Calculated properties

compound  space group  system  method  remark  result
ZrTi7C4  Pm  neutral Ti vacancy (site 3 of 5), 36-atom cell  BEEF-vdW  -  electronic density of states near the Fermi level (within about 0.4 eV) 0.684 states/eV per atom
Al2Cu4Rh4Nb5Ti  Fmm2  -  r2SCAN  -  electronic density of states near the Fermi level (within about 0.4 eV) 0.701 states/eV per atom; ΔH_mix relative to Ti3Rh2Cu2Al (Pmm2) and Nb3Rh2Cu2Al (Pmm2) -2.699 meV atom⁻¹
Co3SnGe2  P6/mmm  -  SOGGA  -  electronic density of states near the Fermi level (within about 0.4 eV) 0.581 states/eV per atom
Sc5Sb4Bi  Immm  -  PBEsol  -  electronic density of states near the Fermi level (within about 0.4 eV) 0.222 states/eV per atom
ordered NbSe1.5Te0.5  P-6m2  point defect Vac_{Te}^0, 36-atom supercell  r²SCAN+SOC  -  electronic density of states near the Fermi level (within about 0.4 eV) 0.664 states/eV per atom
HfMn4Ga  F-43m  -  PBEsol  -  electronic density of states near the Fermi level (within about 0.4 eV) 1.268 states/eV per atom; spin polarization around the Fermi energy 15.09 %; largest single-site spin moment (m_max) 0.288 μ_B
AuPd3Te8  C2/m  point defect Cu_{Au}, site fraction 1/4  PBEsol  -  electronic density of states near the Fermi level (within about 0.4 eV) 0.485 states/eV per atom
monoclinic TaTe2  C2/m  point defect I_{Te} (site 2 of 3), site fraction 1/18  HSE12  doubtful: the cells may differ in a second way, such as a distortion that only some of them made, so their differences needn't come from the stated change  electronic density of states near the Fermi level (within about 0.4 eV) 0.234 states/eV per atom